Computed values

Task: estimate the r2SCAN+SOC result for a neutral vacancy on the gallium sublattice (site 2 of 3) in Ca₂Zn₃Ga₄Sn (P-4m2) (cell size N_atoms = 30).
Answer: average DOS within approximately ±0.4 eV of the Fermi level 0.268 states/eV per atom

Task: estimate the HSE06 result for iridium on the platinum site in Rh₂Pt (P-3m1) (1 of 9 replaced).
Answer: average DOS within approximately ±0.4 eV of the Fermi level 1.030 states/eV per atom

Task: estimate the LDA result for Mg₂AgAlS₄(100) (I-42m) (t_film = 14.2 Å).
Answer: E_vac − E_CBM 5.07 eV

Task: estimate the LDA result for Sr₂GaSbP(010) (P2₁/m) (t_film = 8.8 Å) (remark: doubtful: it includes the strain energy of another functional's geometry).
Answer: γ_surf 0.68 J/m²

Task: estimate the PBEsol result for LaCO(010) (C2/m) (t_film = 7.9 Å).
Answer: E_vac − E_CBM 1.83 eV

Q: What does r2SCAN+D3(BJ) give for Hf₂TaS₅Te (Cm)?
A: The heat of formation is -1.50 eV per atom.

Q: What does r²SCAN give for CdHg₂ZnS₄(11-20) (P3m1) (t_film = 10.1 Å)?
A: The γ_surf is 0.28 J/m².

Task: estimate the HLE17 result for a nanosheet of Mo₂STe₃ (C2/m) (2-layer).
Answer: E_vac − E_CBM 4.87 eV